DFT results

crystal; system; theory; remark; result
HCOOH on a (2×2)-O overlayer at hcp hollows on Ru(0001), θ_O = 1/4 ML; molecularly adsorbed at 0.99 per nm²; r2SCAN+rVV10; -; "minimum O-Ru distance between adsorbate O and surface Ru 2.15 angstrom; H-bond distance (shortest), adsorbate O-H donor, H···O acceptor 1.55 angstrom; largest-magnitude change in C-O bond length on adsorption (signed) -0.050 angstrom; largest-magnitude change in O-H bond length on adsorption (signed) 0.044 angstrom; largest-magnitude change in C-H bond length on adsorption (signed) -0.004 angstrom"
4H-silicon carbide; C–N complex (C_Si–N_C), 4H polytype, charge +1, Cs symmetry, local vibrational mode: the highest of 3; HSE06 at r2SCAN's lattice; may lie within the host's longitudinal optical band; harmonic vibrational frequency 1035 cm-1